Simulation summary

MACE-MPA-0 (machine-learned potential) predicts that TiFeCo2 in Fm-3m has a bulk modulus B0 of 178 GPa.
rSCAN predicts that rock-salt lead monosulfide has a bulk modulus B0 of 60 GPa. In experiments on PbS (Fm-3m), the bulk modulus is 52.9 GPa.
Stillinger-Weber (force field) gives CdZn2Te2Se in P3m1 a bulk modulus B0 of 55 GPa.
PET-OMat-S (machine-learned potential) gives K2Na2PCl in Pmn21 a bulk modulus B0 of 13 GPa.
MACE-MPA-0 (machine-learned potential) gives ordered ZnSn0.5Si0.5N2 in Pc a bulk modulus B0 of 153 GPa.
CHGNet 0.3.0 (machine-learned potential) predicts that ordered Mg0.5Cd0.5O in P4/mmm has a bulk modulus B0 of 146 GPa.
PET-MAD-S 1.6 (machine-learned potential) gives ordered Sc0.5In0.5N in P4/mmm a bulk modulus B0 of 196 GPa.
MACE-MPA-0 (machine-learned potential) predicts that RbCdHg3As3 in Pmm2 (remark: doubtful: it relaxed to a cell whose proportions differ from the given one's by over 8%) has a bulk modulus B0 of 25 GPa.
r²SCAN predicts that elemental lithium in Fm-3m has a bulk modulus B0 of 13 GPa. When Li (Im-3m) is measured, the bulk modulus is 11.1 GPa (293 K).
GGA-PBEsol gives Ru3Ag in P4/mmm a bulk modulus B0 of 250 GPa.
PET-OMat-S (machine-learned potential) predicts that VReSi4 in C2/m has a bulk modulus B0 of 208 GPa.
PET-MAD-S 1.6 (machine-learned potential) predicts that ordered Hf0.5Zr0.5N in P-6m2 has a bulk modulus B0 of 224 GPa.
SevenNet-l3i5 (machine-learned potential) gives Sc3AlGa4O12 in R3 a bulk modulus B0 of 188 GPa.
SevenNet-0 (machine-learned potential) gives Al5GaP3As3 in P31m a bulk modulus B0 of 78 GPa.
MACE-MPA-0 (machine-learned potential) predicts that Pt6NiPdSi8 in Pm has a bulk modulus B0 of 180 GPa.
LDA gives rock-salt aluminium arsenide in Fm-3m a bulk modulus B0 of 86 GPa. In experiments on AlAs (zincblende, F-43m), the bulk modulus is 77 GPa.